Simulation summary

WC gives a 2D form of TiPtS3Te (remark: doubtful: it includes the strain energy of another functional's geometry) a formation energy per atom of -0.75 eV/atom.

HSE06@PBE predicts that InAl2N3 (Cmc21) has a computed largest eigenvalue gap in the neighborhood of the Fermi level of 3.323 eV and a computed E_LUMO − E_HOMO of 3.323 eV.

PBE gives S at the N position (site 3 of 3) in rhombohedral HfTi4N5 (R-3m) (dopant: S, 5%) a density of states N(E) averaged over approximately E_F ± 0.4 eV of 0.407 states/eV per atom.

MEAM (force field) gives D022 VNi3(100) surface (5.2 Å thick film) a surface energy per unit area of 2.11 J m-2.